- MgK2GeTe4 [I-42m, No. 121]: vdW-DF2 E_f -0.79 eV per atom
- BiSbTe3 [Pmn21, No. 31]: LDA (remark: doubtful: it includes the strain energy of another functional's geometry) E_f -0.09 eV per atom
- TiCuCoAl [F-43m]: HSE06 (remark: doubtful: a missing or small moment may come from starting with too little spin, or none; without LO-TO splitting) highest phonon wavenumber at q = 0 (without LO–TO splitting) 317 cm^-1
- Pt2RhSc [P4/mmm, No. 123], uniaxially strained by +2% along [100]: HISS (remark: without LO-TO splitting) highest phonon wavenumber at q = 0 (without LO–TO splitting) 250 cm^-1
- NbWSi4 [P4/nmm, No. 129]: PET-OMat-S (machine-learned potential) average volume per atom 14.2 Å3/atom
- Ru5Al2 [R-3m], on the lattice of Fe5Al2: PBEsol mean NN distance 2.431 Å, average distance from the Ru site to its first coordination shell 2.588 Å
- SnMg2GeN4 [Pmn21, No. 31], -1.5% [100] uniaxial strain, lateral dimensions fixed: r2SCAN (remark: without LO-TO splitting) highest phonon wavenumber at q = 0 (without LO–TO splitting) 743 cm^-1
- ordered MoS0.5Te1.5 [P-3m1, No. 164], -2% biaxial strain parallel to (0001): BEEF-vdW (remark: doubtful: so small a gap may close between the k-points) calculated VBM–CBM gap 0.08 eV
- CoYF6 [R-3, No. 148], lattice parameters set to InCoF6 values: PBEsol magnetic moment 0.50 μB per atom
- ZrSi3C4 [Amm2, No. 38]: GFN1-xTB (tight binding) electron effective mass m* 1.75 mₑ
- ScInCu2O4 [P2/m, No. 10]: PBEsol average volume per atom 13.2 Å3/atom
- CaCuP [P63/mmc]: r2SCAN average volume per atom 18.3 Å3/atom
- In4HgSb4S [R3m, No. 160]: HSE06 calculated VBM–CBM gap 0.18 eV
- PbGeSi4 [P3m1, No. 156]: PBEsol elastic tensor component C33 140.5 GPa, elastic tensor component C44 36.71 GPa, Voigt-Reuss-Hill Poisson ratio ν_VRH 0.269, longitudinal acoustic velocity (polycrystalline average) 5.013 km s⁻¹, transverse elastic wave velocity in the polycrystal 2.820 km s⁻¹, elastic Debye temperature θD 327.3 K
- Au3AgLi4Se4 [C2/m, No. 12]: WC calculated VBM–CBM gap 1.55 eV
- ZrTiV10 [C2/m]: HISS calculated VBM–CBM gap 0.00 eV
- WTi3O8 [Immm, No. 71]: BLYP DOS within ~0.4 eV of EF 0.557 states/eV per atom, degree of spin polarisation around EF 13.85 %, maximum site-projected spin moment 0.351 Bohr magnetons
- Sr2SbI [R-3m, No. 166]: PET-OMAD-S (machine-learned potential) average volume per atom 38.2 Å3/atom
- Cd2Mg2Se3Te [Cm, No. 8]: PBEsol average volume per atom 22.7 Å3/atom
- CaMgZnAl [F-43m], at 1.5 GPa: PBEsol (remark: without LO-TO splitting) highest phonon wavenumber at q = 0 (without LO–TO splitting) 268 cm^-1
- Ba6Se3TeS2 [C2/m], -3% biaxial strain in the (001) plane: r2SCAN unit-cell parameter a 14.38 Å, cell length b 6.472 Å, lattice parameter c 9.585 Å, ρ 4.919 g/cm3, mean NN distance 3.203 Å, minimum distance from Se to its nearest neighbors 3.236 Å
- Cd3ZnSr2Ge2Si2 [C2, No. 5]: PBEsol average volume per atom 21.7 Å3/atom
- Y2O2Se [P-3m1, No. 164], (0001) plane strained biaxially by +3.6%, remaining dimensions unchanged: DD-RSH-CAM calculated Eg (direct) 3.846 eV
- Ga2Se3 [Pbcn]: mBEEF calculated VBM–CBM gap 0.00 eV [experiment: Ga2Se3 (phase not stated): band gap 1.9 eV]